First-principles data

* EuCa6 (R-3): SOGGA magnetization M 1.08 μB/atom
* Cr3Pb3STe5 (Cm): PBEsol magnetization M 0.99 μB/atom
* LaCuSb2O7Cl (P4/mmm): r²SCAN magnetization M 0.09 μB/atom
* scandium titanium tantalum oxide ScTiTa₂O₈ (P2, #3): HSE06 magnetization M 0.08 μB/atom